Computed values

At the HSE06 on r²SCAN geometries level, an O atom (bonded to 2 Ga and 1 Zn; 3.53 Å from the defect) at an O vacancy holding one H (charge -1; as H on metal; the missing O was bonded to 1 In, 1 Ga and 1 Zn; nearest metals Ga at 1.7 Å, In at 2.1 Å, Zn at 2.5 Å, Ga at 2.9 Å and Ga at 3.1 Å) in amorphous oxide with a metal composition of In:Ga:Zn = 1:2:1 (remark: such values missed their lab check; a learned potential made the glass; it may ionize in a larger cell; metals trap two of the electrons, and in HSE06 such forms are almost never as stable as charge +1) shows a quadrupole coupling C_Q of ¹⁷O of 5.28 MHz.
According to r²SCAN with semicore states, an O atom (bonded to 3 In at 2.02 to 2.14 Å) in amorphous oxide with a metal composition of In:Ga:Zn = 2:1:1 (undefected host, quenched structure no. 2) (remark: such values missed their lab check; a learned potential made the glass; the sign means little, as η is near 1) has a quadrupole coupling C_Q of ¹⁷O of 5.42 MHz.